| Compound | Case | Functional | Remark | Infrared intensity (per cell, summed over both in-plane directions) [km/mol] |
|---|---|---|---|---|
| α-cristobalite SiO2(101) surface with 4.9 single silanol groups per nm² | band of the O-H stretch of weakly hydrogen-bonded OH bonded to Si (one mode per cell) at the reacting site before the step O-SiMe3* + ZnEt2 → O-ZnEt* + SiMe3Et (earlier: SiMe3(NMe2) binds at O-H and loses NMe2 as HNMe2), 1.6 nm² cell | PBEsol | not checked against measurements; rough, from few k-points | 420 |